At the HSE level, a sheet of GeSb2Se4 (remark: doubtful) shows an ionization energy of 5.0 eV. At the GGA-PBEsol level, an ultrathin sheet of MoHfSe2Te2 (remark: doubtful: differences from other cells or methods may come from unequal k-meshes, smearings or other settings) shows a magnetization M of 0.0 Bohr magnetons per atom.